Calculated properties

According to PBEsol on HSE06 geometries, the N-Al pair (N$_{\mathrm{O}}$–Al$_{\mathrm{Hf}}$) in ferroelectric orthorhombic HfO$_{2}$ (charge -1, spin 1/2, on the O site with 3 Hf at a mean 2.10 Å, about C1 symmetry, nucleus: O with 1 Al at 1.99 Å and 2 Hf at 2.01 to 2.12 Å, 2.63 Å from the atom with the most spin) (remark: the electron may be partly the host's own) has a ¹⁷O isotropic hyperfine coupling constant of -6.21 MHz, a ¹⁷O dipolar hyperfine coupling T (A∥ = a$_{iso}$ + 2T) of -5.76 MHz and a site spin magnetisation (Voronoi-cell integration) of 0.035 electrons.
At the r²SCAN on HSE06 geometries level, the C-C pair (C$_{\mathrm{O}}$–C$_{\mathrm{O}}$) in β-Ga$_{2}$O$_{3}$ (space group C2/m) (charge +1, spin 1/2, on the O site with 3 Ga at a mean 1.91 Å and the O site with 3 Ga at a mean 1.91 Å, about Ci symmetry, nucleus: O with 3 Ga at 1.81 to 1.95 Å, 3.36 Å from the atom with the most spin, mean of 2 alike) (remark: in a test radical the isotropic part was over 25% off the all-electron value) shows a ¹⁷O isotropic hyperfine coupling constant of -10.3 MHz and a ¹⁷O dipolar hyperfine coupling T (A∥ = a$_{iso}$ + 2T) of -3.08 MHz.
According to DD-PBE0 on HSE06 geometries, the La-La pair (La$_{\mathrm{Al}}$–La$_{\mathrm{Al}}$) in α-Al$_{2}$O$_{3}$ (space group R$\bar{3}$c) (charge +1, spin 1/2, about C1 symmetry, nucleus: O with 3 Al at 1.87 to 1.97 Å and 1 La at 2.64 Å, with the most spin) has a ¹⁷O isotropic hyperfine coupling constant of -64.1 MHz, a ¹⁷O dipolar hyperfine coupling T (A∥ = a$_{iso}$ + 2T) of -84.9 MHz, a ¹⁷O quadrupole coupling constant of -8.09 MHz and a site spin magnetisation (Voronoi-cell integration) of 0.517 electrons.
At the r²SCAN on HSE06 geometries level, the vacancy-Ge pair (v$_{\mathrm{O}}$–Ge$_{\mathrm{Y}}$) in cubic O$_{3}$Y$_{2}$ (space group Ia$\bar{3}$) (charge -2, spin 1/2, on the Y site with 6 O at a mean 2.28 Å, about C1 symmetry, nucleus: O with 3 Y at 2.11 to 2.19 Å, 3.3 Å from the atom with the most spin) (remark: in a test radical the isotropic part was over 25% off the all-electron value) shows a ¹⁷O isotropic hyperfine coupling constant of -12.0 MHz and a ¹⁷O dipolar hyperfine coupling T (A∥ = a$_{iso}$ + 2T) of -3.06 MHz.
According to HSE06, Co on Ti's site in anatase TiO2 (space group I41/amd) (charge 0, spin 1/2, about C2v symmetry, nucleus: O with 1 Co at 1.77 Å and 2 Ti at 2.00 Å, 1.77 Å from the atom with the most spin) (remark: a lower, rearranged state exists) has a ¹⁷O isotropic hyperfine coupling constant of -13.1 MHz, a ¹⁷O dipolar hyperfine coupling T (A∥ = a$_{iso}$ + 2T) of -28.1 MHz, a ¹⁷O quadrupole coupling constant of -4.47 MHz, a quadrupolar asymmetry parameter η$_{Q}$ of 0.04, a site spin magnetisation (Voronoi-cell integration) of 0.128 electrons and an integrated s spin density inside the atomic PAW sphere of 0.002 electrons.
According to PBEsol on HSE06 geometries, Ca on Zr's site next to a vacancy of O in monoclinic ZrO2 (space group P21/c) (charge +1, spin 1/2, on the O site with 3 Zr at a mean 2.09 Å, about C1 symmetry, nucleus: O with 2 Zr at 1.98 to 2.08 Å and 1 Ca at 2.27 Å, 2.83 Å from the atom with the most spin) (remark: this charge is never the stable one) has a ¹⁷O isotropic hyperfine coupling constant of -5.11 MHz, a ¹⁷O dipolar hyperfine coupling T (A∥ = a$_{iso}$ + 2T) of -10.7 MHz, a ¹⁷O quadrupole coupling constant of 1.58 MHz and a site spin magnetisation (Voronoi-cell integration) of 0.069 electrons.
According to r²SCAN on HSE06 geometries, W substituting for Hf (W$_{\mathrm{Hf}}$) in ordered Hf$_{0.5}$Zr$_{0.5}$O$_{2}$ (space group Pc) (polar orthorhombic phase, Hf and Zr in alternate (001) planes, charge -2, spin 1, about C1 symmetry, nucleus: O with 1 Hf at 2.03 Å, 2 Zr at 2.08 to 2.81 Å and 1 W at 2.10 Å, 2.1 Å from the atom with the most spin) (remark: this charge is never the stable one; in a test radical the isotropic part was over 25% off the all-electron value) has a ¹⁷O isotropic hyperfine coupling constant of -1.43 MHz and a ¹⁷O dipolar hyperfine coupling T (A∥ = a$_{iso}$ + 2T) of 2.18 MHz.
According to r²SCAN on HSE06 geometries, Sc substituting for La (Sc$_{\mathrm{La}}$) in hexagonal La$_{2}$O$_{3}$ (space group P$\bar{3}$m1) (charge -1, spin 1/2, about Cs symmetry, nucleus: O with 4 La at 2.32 to 2.43 Å, 2.34 Å from the atom with the most spin, mean of 2 alike) (remark: the cell is far too small for this state; in a test radical the isotropic part was over 25% off the all-electron value) has a ¹⁷O isotropic hyperfine coupling constant of -3.75 MHz and a ¹⁷O dipolar hyperfine coupling T (A∥ = a$_{iso}$ + 2T) of -3.69 MHz.
According to PBEsol on HSE06 geometries, the O-Zr pair (O$_{\mathrm{i}}$–Zr$_{\mathrm{Si}}$) in alpha-quartz O$_{2}$Si (space group P3$_{2}$21) (charge +1, spin 1/2, about C1 symmetry, nucleus: O with 1 Si at 1.61 Å and 1 Zr at 1.92 Å, 2.63 Å from the atom with the most spin) has a ¹⁷O isotropic hyperfine coupling constant of -2.61 MHz, a ¹⁷O dipolar hyperfine coupling T (A∥ = a$_{iso}$ + 2T) of -5.56 MHz, a ¹⁷O quadrupole coupling constant of -2.36 MHz and a site spin magnetisation (Voronoi-cell integration) of 0.033 electrons.
At the DD-PBE0 on HSE06 geometries level, the H-F pair (H$_{\mathrm{i}}$–F$_{\mathrm{O}}$) in HfO$_{4}$Si (space group I4$_{1}$/amd) (charge +1, spin 1/2, about C1 symmetry, nucleus: O with 1 Si at 1.64 Å and 2 Hf at 2.14 to 2.27 Å, 2.19 Å from the atom with the most spin) (remark: this charge is never the stable one) shows a ¹⁷O isotropic hyperfine coupling constant of -24.9 MHz, a ¹⁷O dipolar hyperfine coupling T (A∥ = a$_{iso}$ + 2T) of -7.70 MHz and a site spin magnetisation (Voronoi-cell integration) of 0.042 electrons.
According to r²SCAN on HSE06 geometries, C on O's site next to Ti on In's site in bixbyite In2O3 (space group Ia-3) (charge +2, spin 1/2, on the In site with 6 O at a mean 2.19 Å, about C1 symmetry, nucleus: O with 1 C at 1.37 Å and 1 Ti at 2.00 Å, 1.37 Å from the atom with the most spin) (remark: in a test radical the isotropic part was over 25% off the all-electron value) has a ¹⁷O isotropic hyperfine coupling constant of -32.5 MHz and a ¹⁷O dipolar hyperfine coupling T (A∥ = a$_{iso}$ + 2T) of -28.1 MHz.
At the r²SCAN on HSE06 geometries level, Ag substituting for Ge (Ag$_{\mathrm{Ge}}$) in tetragonal GeO$_{2}$ (charge 0, spin 1/2, about D2h symmetry, nucleus: O with 2 Ge at 1.82 Å and 1 Ag at 2.05 Å, 2.05 Å from the atom with the most spin, mean of 2 alike) (remark: in a test radical the isotropic part was over 25% off the all-electron value) shows a ¹⁷O isotropic hyperfine coupling constant of -119 MHz and a ¹⁷O dipolar hyperfine coupling T (A∥ = a$_{iso}$ + 2T) of -29.1 MHz.
At the PBEsol on HSE06 geometries level, the vacancy-B pair (v$_{\mathrm{O}}$–B$_{\mathrm{Mg}}$) in MgO (charge 0, spin 1/2, about Cs symmetry, nucleus: O with 6 Mg at 2.09 to 2.18 Å, 4.55 Å from the atom with the most spin, mean of 2 alike) shows a ¹⁷O isotropic hyperfine coupling constant of -16.2 MHz, a ¹⁷O dipolar hyperfine coupling T (A∥ = a$_{iso}$ + 2T) of -1.33 MHz, a ¹⁷O quadrupole coupling constant of -0.53 MHz and a site spin magnetisation (Voronoi-cell integration) of 0.011 electrons.